First-principles data

Compound & Symmetry & Case & Method & Remark & Highest zone-center phonon [cm-1] \\
\hline
N2 Sr2 Zn1 & I4/mmm & - & DFT (PBEsol) & without LO-TO splitting & 661 \\
tetragonal Pt₂Si & - & under 1.5 GPa & r2SCAN meta-GGA & without LO-TO splitting & 338 \\
Al1 Ru2 Ta1 & P4/mmm & - & r2SCAN meta-GGA & without LO-TO splitting & 368 \\
Ba1 Ga1 Ge1 H1 & P3m1 & - & PET-OMAD-S (machine-learned potential) & without LO-TO splitting & 1135 \\